DFT results

* tetragonal SrMgAu (P4/nmm): r²SCAN electric field gradient V_zz at Sr 1.46 ×10²¹ V/m², η of the EFG at Sr 0.00, absolute value of eQV_zz/h at the strontium nucleus 10.7 MHz, highest Sr NQR frequency 1.79 MHz, electric field gradient V_zz at Mg 0.16 ×10²¹ V/m², η of the EFG at Mg 0.00
* orthorhombic AgCrTaS₄ (Imma): r²SCAN electric field gradient V_zz at Ta 10.7 ×10²¹ V/m², η of the EFG at Ta 0.19, absolute value of eQV_zz/h at the tantalum nucleus 816 MHz, highest Ta NQR frequency 174 MHz
* FrLuCuS3 (Cmcm): r2SCAN+rVV10 electric field gradient V_zz at Fr 20.7 ×10²¹ V/m², η of the EFG at Fr 0.28, electric field gradient V_zz at Lu 7.26 ×10²¹ V/m², η of the EFG at Lu 0.47, absolute value of eQV_zz/h at the lutetium nucleus 613 MHz, highest Lu NQR frequency 128 MHz
* Fr2RbBiBr6 (P21/c): r2SCAN+rVV10 electric field gradient V_zz at Bi -2.54 ×10²¹ V/m², η of the EFG at Bi 0.60, absolute value of eQV_zz/h at the bismuth nucleus 25.9 MHz, highest Bi NQR frequency 4.19 MHz
* tetragonal SrPtAuSn₂ (P4/nmm): r²SCAN electric field gradient V_zz at Sr 1.47 ×10²¹ V/m², η of the EFG at Sr 0.00, absolute value of eQV_zz/h at the strontium nucleus 10.8 MHz, highest Sr NQR frequency 1.81 MHz
* tetragonal NbFe₃Ni₁₂ (P4/mmm): r²SCAN electric field gradient V_zz at Nb 0.85 ×10²¹ V/m², η of the EFG at Nb 0.00, absolute value of eQV_zz/h at the niobium nucleus 6.59 MHz, highest Nb NQR frequency 1.10 MHz
* monoclinic RhTeAt (C2/m): r2SCAN+rVV10 electric field gradient V_zz at Rh -2.17 ×10²¹ V/m², η of the EFG at Rh 0.40, electric field gradient V_zz at Te -10.2 ×10²¹ V/m², η of the EFG at Te 0.84, electric field gradient V_zz at At 31.3 ×10²¹ V/m², η of the EFG at At 0.51
* rhombohedral Be₂(BO₃)F (R3̄c): r²SCAN electric field gradient V_zz at Be 0.159 ×10²¹ V/m², η of the EFG at Be 0.00, absolute value of eQV_zz/h at the beryllium nucleus 0.204 MHz, highest Be NQR frequency 0.102 MHz, electric field gradient V_zz at B 2.61 ×10²¹ V/m², η of the EFG at B 0.00
* trigonal CsYZnCl₆ (P312): r2SCAN+rVV10 electric field gradient V_zz at Cs -6.56 ×10²¹ V/m², η of the EFG at Cs 0.00, absolute value of eQV_zz/h at the cesium nucleus 0.544 MHz, highest Cs NQR frequency 0.117 MHz, electric field gradient V_zz at Y 1.48 ×10²¹ V/m², η of the EFG at Y 0.00
* monoclinic CuCd(SeO₃)₂ (P2₁/c): r2SCAN+U electric field gradient V_zz at Cu -13.9 ×10²¹ V/m², η of the EFG at Cu 0.27, absolute value of eQV_zz/h at the copper nucleus 74.2 MHz, highest Cu NQR frequency 37.5 MHz, electric field gradient V_zz at Cd -8.73 ×10²¹ V/m², η of the EFG at Cd 0.97
* tetragonal BaPd₂Sb₂ (I4/mmm): r2SCAN+rVV10 electric field gradient V_zz at Ba -2.03 ×10²¹ V/m², η of the EFG at Ba 0.00, absolute value of eQV_zz/h at the barium nucleus 11.6 MHz, highest Ba NQR frequency 5.80 MHz, electric field gradient V_zz at Pd 1.13 ×10²¹ V/m², η of the EFG at Pd 0.00
* W2MoSe2S4 (P3m1): r2SCAN+rVV10 electric field gradient V_zz at Mo -8.17 ×10²¹ V/m², η of the EFG at Mo 0.00, absolute value of eQV_zz/h at the molybdenum nucleus 4.34 MHz, highest Mo NQR frequency 1.30 MHz